Simulation summary

GaAs, Mo_Ga center, defects of charge -1 at 1 × 10²⁰ cm⁻³, no scattering by free electrons or holes / r2SCAN + T-matrix and Boltzmann transport (remark: this method missed its lab check on dopants that give free carriers; the defect's scattering is probably a little low; the change in the bonds probably reaches beyond the atoms calculated) / average phonon-defect scattering rate at 0.5 THz due to force-constant changes only: 0.010 ns⁻¹ / average phonon-defect scattering rate at 1 THz due to force-constant changes only: 0.15 ns⁻¹ / average phonon-defect scattering rate at 1.5 THz due to force-constant changes only: 1.0 ns⁻¹ / average phonon-defect scattering rate at 2 THz due to force-constant changes only: 10 ns⁻¹ / average phonon-defect scattering rate at 3 THz due to force-constant changes only: 14 ns⁻¹ / average phonon-defect scattering rate at 4 THz due to force-constant changes only: 3.8 ns⁻¹
ZnO, S_O center, N_defect = 1E+20 cm-3, zero defect charge / r2SCAN + T-matrix and Boltzmann transport (remark: this method missed its lab check; the longest shear waves are probably too slow) / average phonon-defect scattering rate at 0.5 THz due to force-constant changes only: 0.0098 ns⁻¹ / average phonon-defect scattering rate at 1 THz due to force-constant changes only: 0.13 ns⁻¹
GaP, B_Ga center, N_defect = 1E+20 cm-3, zero defect charge / r2SCAN + T-matrix and Boltzmann transport (remark: this method missed its lab check) / average phonon-defect scattering rate at 0.5 THz due to force-constant changes only: 0.0036 ns⁻¹ / average phonon-defect scattering rate at 1 THz due to force-constant changes only: 0.062 ns⁻¹ / average phonon-defect scattering rate at 1.5 THz due to force-constant changes only: 0.41 ns⁻¹ / average phonon-defect scattering rate at 2 THz due to force-constant changes only: 2.1 ns⁻¹ / average phonon-defect scattering rate at 3 THz due to force-constant changes only: 26 ns⁻¹
zincblende SiC, Sr_Si center, q = +2, S = 2/2, without phonon–carrier scattering, n_def = 1×10²⁰ cm⁻³ / PBEsol (partly with r2SCAN force constants) + T-matrix and Boltzmann transport (remark: the same calculation in r2SCAN missed its lab check on dopants that give free carriers; the defect's scattering is probably a little low; leaves out scattering by the defect's spin or reorientation; from a small supercell, whose images affect the defect strongly) / average phonon-defect scattering rate at 2 THz due to force-constant changes only: 11 ns⁻¹ / average phonon-defect scattering rate at 3 THz due to force-constant changes only: 170 ns⁻¹ / average phonon-defect scattering rate at 4 THz due to force-constant changes only: 110 ns⁻¹ / average phonon-defect scattering rate at 6 THz due to force-constant changes only: 120 ns⁻¹ / average phonon-defect scattering rate at 8 THz due to force-constant changes only: 160 ns⁻¹ / average phonon-defect scattering rate at 12 THz due to force-constant changes only: 96 ns⁻¹
c-BN, Mg_i center, defects of charge +2 at 1 × 10²⁰ cm⁻³, no scattering by free electrons or holes / PBEsol (partly with r2SCAN force constants) + T-matrix and Boltzmann transport (remark: the same calculation in r2SCAN missed its lab check on dopants that give free carriers; the defect's scattering is probably a little low; from a small supercell, whose images affect the defect strongly) / average phonon-defect scattering rate at 3 THz due to force-constant changes only: 0.88 ns⁻¹ / average phonon-defect scattering rate at 4 THz due to force-constant changes only: 3.0 ns⁻¹ / average phonon-defect scattering rate at 6 THz due to force-constant changes only: 20 ns⁻¹ / average phonon-defect scattering rate at 8 THz due to force-constant changes only: 88 ns⁻¹ / average phonon-defect scattering rate at 12 THz due to force-constant changes only: 360 ns⁻¹ / average phonon-defect scattering rate at 16 THz due to force-constant changes only: 170 ns⁻¹
beta-Si3N4 (P63/m), P on N's site, 6h N site, neutral, P relaxed off the site, 1e20 defects/cm³ / PBEsol (partly with r2SCAN force constants) + T-matrix and Boltzmann transport (remark: the same calculation in r2SCAN missed its lab check; this method makes the pure crystal's conductivity far too high) / average phonon-defect scattering rate at 2 THz due to force-constant changes only: 0.49 ns⁻¹ / average phonon-defect scattering rate at 3 THz due to force-constant changes only: 5.2 ns⁻¹ / average phonon-defect scattering rate at 4 THz due to force-constant changes only: 10 ns⁻¹ / average phonon-defect scattering rate at 6 THz due to force-constant changes only: 97 ns⁻¹ / average phonon-defect scattering rate at 8 THz due to force-constant changes only: 110 ns⁻¹ / average phonon-defect scattering rate at 12 THz due to force-constant changes only: 94 ns⁻¹
AlN, B_Al center, N_defect = 1E+20 cm-3, zero defect charge / PBEsol (partly with r2SCAN force constants) + T-matrix and Boltzmann transport (remark: the same calculation in r2SCAN missed its lab check) / average phonon-defect scattering rate at 2 THz due to force-constant changes only: 0.052 ns⁻¹ / average phonon-defect scattering rate at 3 THz due to force-constant changes only: 0.37 ns⁻¹ / average phonon-defect scattering rate at 4 THz due to force-constant changes only: 1.5 ns⁻¹ / average phonon-defect scattering rate at 6 THz due to force-constant changes only: 11 ns⁻¹ / average phonon-defect scattering rate at 8 THz due to force-constant changes only: 55 ns⁻¹ / average phonon-defect scattering rate at 12 THz due to force-constant changes only: 38 ns⁻¹
GaInZnO4 (R3m, rhombohedral), Se_O center, ordered model, O site with 1 Ga and 3 Zn nearest neighbors, neutral defect density 1e20 cm⁻³ / PBEsol (partly with r2SCAN force constants) + T-matrix and Boltzmann transport (remark: the same calculation in r2SCAN missed its lab check; the real, disordered material conducts heat much less well) / average phonon-defect scattering rate at 0.5 THz due to force-constant changes only: 0.0098 ns⁻¹ / average phonon-defect scattering rate at 1 THz due to force-constant changes only: 0.20 ns⁻¹ / average phonon-defect scattering rate at 1.5 THz due to force-constant changes only: 1.6 ns⁻¹ / average phonon-defect scattering rate at 2 THz due to force-constant changes only: 18 ns⁻¹ / average phonon-defect scattering rate at 3 THz due to force-constant changes only: 61 ns⁻¹ / average phonon-defect scattering rate at 4 THz due to force-constant changes only: 50 ns⁻¹
zinc-blende InP (F-43m), Na on In's site, charge -2, no free-carrier scattering, 1e20 defects/cm³ / HSE06 (partly with r2SCAN force constants) + T-matrix and Boltzmann transport (remark: the same calculation in r2SCAN missed its lab check on dopants that give free carriers; the defect's scattering is probably a little low) / average phonon-defect scattering rate at 0.5 THz due to force-constant changes only: 0.15 ns⁻¹ / average phonon-defect scattering rate at 1 THz due to force-constant changes only: 5.9 ns⁻¹ / average phonon-defect scattering rate at 1.5 THz due to force-constant changes only: 120 ns⁻¹ / average phonon-defect scattering rate at 2 THz due to force-constant changes only: 69 ns⁻¹ / average phonon-defect scattering rate at 3 THz due to force-constant changes only: 50 ns⁻¹
zincblende GeSi (F-43m, cubic), Ni_Si center, modeled as ordered, uncharged defects at 1E20/cm³ / r2SCAN + T-matrix and Boltzmann transport (remark: this method missed its lab check; rough, as its electronic state depends on the k-points; the real, disordered material conducts heat much less well) / average phonon-defect scattering rate at 0.5 THz due to force-constant changes only: 2.3 ns⁻¹ / average phonon-defect scattering rate at 1 THz due to force-constant changes only: 600 ns⁻¹ / average phonon-defect scattering rate at 1.5 THz due to force-constant changes only: 120 ns⁻¹ / average phonon-defect scattering rate at 2 THz due to force-constant changes only: 100 ns⁻¹ / average phonon-defect scattering rate at 3 THz due to force-constant changes only: 85 ns⁻¹ / average phonon-defect scattering rate at 4 THz due to force-constant changes only: 88 ns⁻¹
C (Fd-3m, cubic), H_C center, defect charge -1, 2S = 2, H in a relaxed off-centre position, n_def = 1×10²⁰ cm⁻³, phonon-carrier scattering not included / PBEsol (partly with r2SCAN force constants) + T-matrix and Boltzmann transport (remark: the same calculation in r2SCAN missed its lab check on dopants that give free carriers; leaves out scattering by the defect's spin or reorientation; from a small supercell, whose images affect the defect strongly) / average phonon-defect scattering rate at 4 THz due to force-constant changes only: 0.38 ns⁻¹ / average phonon-defect scattering rate at 6 THz due to force-constant changes only: 2.6 ns⁻¹ / average phonon-defect scattering rate at 8 THz due to force-constant changes only: 38 ns⁻¹ / average phonon-defect scattering rate at 12 THz due to force-constant changes only: 56 ns⁻¹ / average phonon-defect scattering rate at 16 THz due to force-constant changes only: 140 ns⁻¹ / average phonon-defect scattering rate at 24 THz due to force-constant changes only: 93 ns⁻¹
α-Al2O3 (R-3c), C on Al's site, neutral, 1 unpaired electron, C relaxed off the site, 1e20 defects/cm³ / r2SCAN + T-matrix and Boltzmann transport (remark: this method missed its lab check; leaves out scattering by the defect's spin or reorientation) / average phonon-defect scattering rate at 2 THz due to force-constant changes only: 0.46 ns⁻¹ / average phonon-defect scattering rate at 3 THz due to force-constant changes only: 2.4 ns⁻¹ / average phonon-defect scattering rate at 4 THz due to force-constant changes only: 9.0 ns⁻¹ / average phonon-defect scattering rate at 6 THz due to force-constant changes only: 90 ns⁻¹ / average phonon-defect scattering rate at 8 THz due to force-constant changes only: 140 ns⁻¹ / average phonon-defect scattering rate at 12 THz due to force-constant changes only: 170 ns⁻¹